Calculated properties

| Crystal | Case | Theory | As Hirshfeld charge [e] | Amido ligand charge (Hirshfeld) [e] | Hirshfeld charge on each tert-butylamido ligand [e] |
|---|---|---|---|---|---|
| gaseous As(NH2)(NHtBu)2 | name: aminobis(tert-butylamino)arsine | ωB97X-D3(BJ) | 0.31 | -0.11 | -0.11 |